Calculated properties

Formula, Symmetry, Functional, Calculated G0W0+SOC direct band gap [eV], Calculated G₀W₀+SOC gap difference Eg(direct) − Eg(fundamental) [eV]
RhTe6Cl3, "R-3c, #167", G₀W₀@r2SCAN (with r2SCAN's spin-orbit coupling added), 1.65, 0.12
NaCsO, "P21/c, #14", G₀W₀@r2SCAN (with r2SCAN's spin-orbit coupling added), 3.35, 0.00
Tl3RbI4, "Pm-3m, #221", G₀W₀@r2SCAN (with r2SCAN's spin-orbit coupling added), 3.20, 0.00
Rb2BiH, Pnma, G₀W₀@r2SCAN (with r2SCAN's spin-orbit coupling added), 1.38, 0.00